AlN (aluminum nitride), Sc–H defect pair (Sc_Al–H_i), charge 0, spin 1/2, about Cs symmetry, nucleus: N with 4 Al at 1.89 to 1.93 Å and 1 H at 2.09 Å, 2.09 Å from the atom with the most spin, mean of 2 alike by HSE06 (remark: this charge is never the stable one) → isotropic part of the nitrogen-14 hyperfine tensor 12.1 MHz, dipolar hyperfine coupling T of ¹⁴N (A∥ = A_iso + 2T) 3.81 MHz, ¹⁴N nuclear quadrupole coupling constant 0.24 MHz, quadrupolar asymmetry parameter ηQ 0.33, net spin within the atom's Voronoi cell 0.068 electrons, s-projected spin magnetization within the atom's PAW sphere 0.005 electrons